Calculations on HfZr2Co3Ni3Ga3 (space group Imm2) with DFT (PBEsol) yield a volume per atom of 13.5 Å³ per atom. With DFT (r2SCAN), we obtain for YGa₃N₄ (space group I4̄2m, no. 121) a ΔH_f of -0.80 eV per atom. Experimentally, Hf3N4 (cubic Th3P4 type, I-43d) has a band gap of 1.8 eV (nearly direct; spectroscopy combined with theory, soft X-ray spectroscopy). With DFT-LDA, we obtain for Hf₃N₄ (space group R3̄m, no. 166) a computed smallest direct gap of 1.423 eV. Measurements on Ga2S3 (Cc) find a band gap of 2.8 eV. With r²SCAN+SOC, we obtain for Ga₂S₃ (space group R3̄c, no. 167) a computed energy gap of 1.05 eV.